formula  space group  case  functional  remark  formation energy from the elements [eV/atom]
orthorhombic AsTe  Cmcm  -  SCAN+rVV10  doubtful: it includes the strain energy of another functional's geometry  0.2
monoclinic Hf₂Pt₃SSe₉  Cm  -  rMS-RPBEl  doubtful: it includes the strain energy of another functional's geometry  -0.7
Ba2AuIn7  P-4m2  -  PBEsol  -  -0.4
tetragonal Sn₂CrTe₂F₂  P4̄m2  -  PBEsol  not the ground state  -0.8
monoclinic ordered PbS₀.₂Se₀.₈  C2/m  -  MS0  doubtful: it includes the strain energy of another functional's geometry  -0.5
Sc5In4Sn  P4/mmm  -  PBEsol  -  -0.5
rhombohedral CuGaSTe  R3m  -  r2SCAN+D3(BJ)  -  -0.3
tetragonal Ba₂Ag₃Se₂S₂  I4/mmm  -  PBEsol  -  -1.0
CaPdGa  P21/c  -  PBEsol  -  -0.7
AgAuGeO2  C2/c  -  SevenNet-0 (machine-learned potential)  doubtful: it relaxed to a cell whose proportions differ from the given one's by over 8%  -0.5
HfSi3C4  Amm2  Imm2 order with 42% unlike pairs  PET-OMat-S (machine-learned potential)  -  0.0
rhombohedral Zr₄N₃  R3̄m  -  PBEsol  -  -1.7
monoclinic C₁₆H₂₈N₂S₂Zn  C2  -  LDA  -  -0.2
orthorhombic Ba₂Mg₄CoPt  Amm2  ordered Amm2 structure with 44% unlike-atom pairs  SOGGA11  doubtful: it includes the strain energy of another functional's geometry  -0.3
cubic ScSn₂TaO₆  Fm3̄m  -  LDA  doubtful: it includes the strain energy of another functional's geometry  -2.6
orthorhombic C₅H₇I₂N₅  Pnma  -  LDA  doubtful: it includes the strain energy of another functional's geometry  -0.3
L12 Fe₃Ga  -  -  revTPSS  -  -0.2
rhombohedral Sn₃CuPd₂  R3̄c  -  MS2  doubtful: it includes the strain energy of another functional's geometry  -0.4
trigonal ordered Hf₁.₅Zr₀.₅InC  P3̄m1  -  PET-OMAD-S (machine-learned potential)  -  -0.8
Rh3GaC  Pm-3m  -  SOGGA  -  -0.2
tetragonal CaPdAl₆  P4/mmm  -  r²SCAN  -  -0.4
rhombohedral HfCoNiSi₃  R3m  -  HSE06  doubtful: it includes the strain energy of another functional's geometry  -0.4
double perovskite Ba₂ScTaO₆  Fm3̄m  -  MACE-MPA-0+D3(BJ) (machine-learned potential)  -  -3.4
tetragonal MgTiPt₆  P4/mmm  -  vdW-DF-cx  doubtful: it includes the strain energy of another functional's geometry  -0.8